First-principles data

Compound & System & Method & Remark & Result \\
\hline
gas-phase abstraction Si(CH3)3(N(CH3)2) + CH3 → Si(CH2)(CH3)2(N(CH3)2) + CH4 & - & r²SCAN-D4//ωB97X-D3(BJ) & the same calculation in ωB97M-V missed its lab check on activation energies & activation enthalpy ΔH‡ at 298 K for the doublet pathway from isolated reactants 34.6 kJ mol⁻¹ \\
the gas-phase addition OsO4 + HCHO → OsO2(HCOO)(OH) & - & CCSD(T)//ωB97X-D3(BJ) & not checked against measurements; its basis overbinds saddles with such heavy atoms, so the barrier is probably too low & enthalpy of activation at 298 K (singlet pathway, from separated reactants) 102.0 kJ mol⁻¹ \\
the gas-phase reaction As(OiPr)3 + H2O → As(OH)(OiPr)2 + iPrOH & - & ωB97M(2)//PBE0-D3(BJ) & not checked against measurements; the barrier from the reactants' complex may be much higher & HTS − ΣH(separated reactants) at 298 K, one step 99.8 kJ mol⁻¹ \\
gas-phase oxidative-addition pathway from Rh(CH₂CHCH₂)(CO)₂ + HI to RhH(CH₂CHCH₂)I(CO)₂ & - & PBE0-D3(BJ)//ωB97X-D3(BJ) & the same calculation in ωB97M-V missed its lab check on activation energies; part of the path wasn't followed, so the barrier may be higher & enthalpy of activation at 298 K (singlet pathway, from separated reactants) -12.5 kJ mol⁻¹ \\
vapor-phase conversion of TiF₄ to Ti((CH₃)₃CNH)F₃ by protonolysis with (CH₃)₃CNH₂ (byproduct HF) & - & PW6B95-D3(BJ)//ωB97X-D3(BJ) & the same calculation in ωB97M-V missed its lab check on activation energies; the saddle lies below the separated products & enthalpy of activation at 298 K (singlet pathway, from separated reactants) 60.1 kJ mol⁻¹ \\
gas-phase reaction Ti(OiPr)4 + HF → TiF(OiPr)3 + iPrOH & - & ωB97M-V//PBE0-D3(BJ) & not checked against measurements; the reactants first form a complex; the barrier from the reactants' complex may be much higher & HTS − ΣH(separated reactants) at 298 K, one step -26.1 kJ mol⁻¹; ΔG‡ (298 K, 1 bar), one step, relative to separated reactants 20 kJ mol⁻¹; ΔG‡ (500 K, 1 bar), one step, relative to separated reactants 52 kJ mol⁻¹; ΔG‡ (700 K, 1 bar), one step, relative to separated reactants 83 kJ mol⁻¹ \\
gas-phase protolysis Cu(iPr-amd) + CH3OH → Cu(CH3O) + HiPr-amd & HiPr-amd: N,N'-diisopropylacetamidine, iPr-amd: N,N'-diisopropylacetamidinate & ωB97M-V//ωB97X-D3(BJ) & this method missed its lab check on activation energies; the saddle lies below the separated products & enthalpy of activation at 298 K (singlet pathway, from separated reactants) -93.1 kJ mol⁻¹ \\
gas-phase reaction La(OtBu)3 + H2O → La(OH)(OtBu)2 + tBuOH & - & r²SCAN-D4//PBE0-D3(BJ) & not checked against measurements; the saddle lies below the separated products; the reactants first form a complex; the barrier from the reactants' complex may be much higher & HTS − ΣH(separated reactants) at 298 K, one step -66.0 kJ mol⁻¹ \\
gas-phase reaction P(NEt2)3 → PH(NEt2)2 + EtN=CHMe & - & PBE0-D3(BJ) & not checked against measurements & single-step enthalpy barrier at 298 K 243.9 kJ mol⁻¹; one-step entropy change on activation at 298 K and 1 bar 2 J/(mol K) \\
gas-phase ligand exchange Mo(CH2CHCH2)Cp(CO)2 + SiH2Cl2 → MoCpCl(CO)2 + SiH2ClCH2CHCH2 & - & ωB97M-V//ωB97X-D3(BJ) & not checked against measurements; part of the path wasn't followed, so the barrier may be higher & enthalpy of activation at 298 K (singlet pathway, from separated reactants) 143.3 kJ mol⁻¹ \\
the gas-phase reaction GaI3 + NH3 → GaI2(NH2) + HI & - & ωB97M-V & not checked against measurements; the saddle lies below the separated products; the barrier from the reactants' complex may be much higher & HTS − ΣH(separated reactants) at 298 K, one step 66.4 kJ mol⁻¹; ΔG‡ (298 K, 1 bar), one step, relative to separated reactants 108 kJ mol⁻¹; ΔG‡ (500 K, 1 bar), one step, relative to separated reactants 136 kJ mol⁻¹; ΔG‡ (700 K, 1 bar), one step, relative to separated reactants 165 kJ mol⁻¹; S(TS) − ΣS(separated reactants) at 298 K and 1 bar, one step -138 J/(mol K) \\
gas-phase ligand exchange Cu(acac)2 + SiH2Cl2 → CuH(acac) + SiHCl2OC(CH3)(CHC(CH3)(O)) & acac: acetylacetonate & ωB97M-V//ωB97X-D3(BJ) & not checked against measurements; the saddle lies below the separated products & activation enthalpy ΔH‡ at 298 K for the doublet pathway from isolated reactants 44.8 kJ mol⁻¹ \\
gas-phase reaction Rh(iPr-amd)3 + H2 → RhH(iPr-amd)2 + HiPr-amd & iPr-amd: N,N'-diisopropylacetamidinato & ωB97M(2)//PBE0-D3(BJ) & not checked against measurements; oxidative addition wasn't searched & HTS − ΣH(separated reactants) at 298 K, one step 130.0 kJ mol⁻¹ \\
the gas-phase reaction BH3 + H2S → BH2(SH) + H2 & - & ωB97M-V//PBE0-D3(BJ) & not checked against measurements; the barrier from the reactants' complex may be much higher & HTS − ΣH(separated reactants) at 298 K, one step 15.3 kJ mol⁻¹; ΔG‡ (298 K, 1 bar), one step, relative to separated reactants 54 kJ mol⁻¹; ΔG‡ (500 K, 1 bar), one step, relative to separated reactants 82 kJ mol⁻¹; ΔG‡ (700 K, 1 bar), one step, relative to separated reactants 108 kJ mol⁻¹ \\
homogeneous gas reaction SiH₂Cl₂ + SiH₂ → SiH₂ClSiH₂Cl (bond insertion) & - & CCSD(T)//ωB97X-D3(BJ) & the same calculation in ωB97M-V missed its lab check on activation energies & enthalpy of activation at 298 K (singlet pathway, from separated reactants) -24.2 kJ mol⁻¹ \\
gas-phase ligand exchange between SiBr₄ and Al(CH₃)₃ to form SiBr₃CH₃ and Al(CH₃)₂Br & - & ωB97M-V//ωB97X-D3(BJ) & not checked against measurements & enthalpy of activation at 298 K (singlet pathway, from separated reactants) 75.3 kJ mol⁻¹ \\
gas-phase proton-transfer reaction SnCl₄ + HI → SnCl₃I + HCl & - & ωB97M-V//ωB97X-D3(BJ) & this method missed its lab check on activation energies & enthalpy of activation at 298 K (singlet pathway, from separated reactants) 79.4 kJ mol⁻¹ \\
gas-phase reaction Ga(NEtMe)3 + NH3 → Ga(NH2)(NEtMe)2 + HNEtMe & - & ωB97M-V//PBE0-D3(BJ) & not checked against measurements; the saddle lies below the separated products; the reactants first form a complex; the barrier from the reactants' complex may be much higher & HTS − ΣH(separated reactants) at 298 K, one step -7.2 kJ mol⁻¹; ΔG‡ (298 K, 1 bar), one step, relative to separated reactants 42 kJ mol⁻¹; ΔG‡ (500 K, 1 bar), one step, relative to separated reactants 75 kJ mol⁻¹; ΔG‡ (700 K, 1 bar), one step, relative to separated reactants 108 kJ mol⁻¹ \\
gas-phase reaction Hf(CH3)2Cp2 + Si(OH)(CH3)(OSiH3)2 → Hf(OSi(CH3)(OSiH3)2)(CH3)Cp2 + CH4 & second reactant: a molecular model of a silanol beside a methyl; surface modeled: a low-k organosilicate & ωB97M-V//ωB97X-D3(BJ) & not checked against measurements & enthalpy of activation at 298 K (singlet pathway, from separated reactants) 0.8 kJ mol⁻¹ \\
gas-phase reaction GaCl2(NiPr2) → GaCl2(NHiPr) + propene & - & ωB97M-V//PBE0-D3(BJ) & not checked against measurements & single-step enthalpy barrier at 298 K 294.5 kJ mol⁻¹; Gibbs free energy of activation at 298 K and 1 bar (one step) 292 kJ mol⁻¹; Gibbs free energy of activation at 500 K and 1 bar (one step) 291 kJ mol⁻¹; Gibbs free energy of activation at 700 K and 1 bar (one step) 290 kJ mol⁻¹ \\
the gas-phase reaction Mo(CH2CHCH2)4 → Mo(CH2CHCH2)2(CH2CHCH) + CH3CHCH2 & - & PBE0-D3(BJ) & the same calculation in ωB97M-V missed its lab check on main-group barriers & single-step activation enthalpy at 298 K 223.4 kJ mol⁻¹; activation entropy of an individual reaction step at 298 K and 1 bar 15 J/(mol K) \\
the gas-phase silylation SiH2I2 + SiH4 → SiH3SiHI2 + H2 & - & PBE0-D3(BJ)//ωB97X-D3(BJ) & not checked against measurements & enthalpy of activation at 298 K (singlet pathway, from separated reactants) 238.0 kJ mol⁻¹ \\
gas-phase reaction SiH2Br2 + H2O → SiH2Br(OH) + HBr & - & ωB97M(2)//PBE0-D3(BJ) & not checked against measurements; the barrier from the reactants' complex may be much higher & HTS − ΣH(separated reactants) at 298 K, one step 49.7 kJ mol⁻¹ \\
gas-phase reaction Ru(iPr-amd)3 + H2O → Ru(OH)(iPr-amd)2 + HiPr-amd & iPr-amd: N,N'-diisopropylacetamidinato & ωB97M-V//PBE0-D3(BJ) & not checked against measurements; the saddle lies below the separated products; the barrier from the reactants' complex may be much higher & HTS − ΣH(separated reactants) at 298 K, one step 58.3 kJ mol⁻¹; ΔG‡ (298 K, 1 bar), one step, relative to separated reactants 110 kJ mol⁻¹; ΔG‡ (500 K, 1 bar), one step, relative to separated reactants 144 kJ mol⁻¹; ΔG‡ (700 K, 1 bar), one step, relative to separated reactants 176 kJ mol⁻¹ \\
gas-phase reaction Al(dmap)(CH3)2 → Al(CH3N(CH3)CH2CH(CH2)O)(CH3) + CH4 & dmap: 1-dimethylamino-2-propoxide & RPBE//PBE0-D3(BJ) & the same calculation in ωB97M-V missed its lab check on main-group barriers & single-step activation enthalpy at 298 K 260.2 kJ mol⁻¹ \\
gas-phase reaction SiBr3N(CH3)2 → CH3NCH2 + SiHBr3 & - & ωB97M-V//PBE0-D3(BJ) & this method missed its lab check on main-group barriers & single-step activation enthalpy at 298 K 309.3 kJ mol⁻¹ \\
gas-phase reaction IrCl(PF3)2 + H2 → IrH(PF3)2 + HCl & - & ωB97M(2)//PBE0-D3(BJ) & not checked against measurements; the saddle lies below the separated products; oxidative addition wasn't searched & HTS − ΣH(separated reactants) at 298 K, one step 32.5 kJ mol⁻¹ \\
the gas-phase ligand exchange MoCl5 + SiH(CH3)3 → MoHCl4 + SiCl(CH3)3 & - & PW6B95-D3(BJ)//ωB97X-D3(BJ) & not checked against measurements & activation enthalpy ΔH‡ at 298 K for the doublet pathway from isolated reactants 11.0 kJ mol⁻¹ \\
gas-phase reaction Ti(nPr)(OMe)3 → TiH(OMe)3 + propene & - & ωB97M(2)//PBE0-D3(BJ) & not checked against measurements & single-step enthalpy barrier at 298 K 142.8 kJ mol⁻¹ \\
gas-phase oxidative-addition pathway from Mo(CO)₅ + CH₃OH to MoH(CH₃O)(CO)₅ & - & r²SCAN-D4//ωB97X-D3(BJ) & the same calculation in ωB97M-V missed its lab check on activation energies & enthalpy of activation at 298 K (singlet pathway, from separated reactants) 84.8 kJ mol⁻¹ \\
gas-phase reaction Hf(NEtMe)4 + H2S → Hf(NEtMe)3(SH) + HNEtMe & - & r²SCAN-D4//PBE0-D3(BJ) & not checked against measurements; the barrier from the reactants' complex may be much higher & HTS − ΣH(separated reactants) at 298 K, one step -9.9 kJ mol⁻¹ \\
the gas-phase reaction Ti(NHtBu)(NMe2)3 → Ti(NH2)(NMe2)3 + Me2C=CH2 & - & PBE0-D3(BJ) & not checked against measurements & single-step enthalpy barrier at 298 K 275.1 kJ mol⁻¹; one-step entropy change on activation at 298 K and 1 bar -4 J/(mol K) \\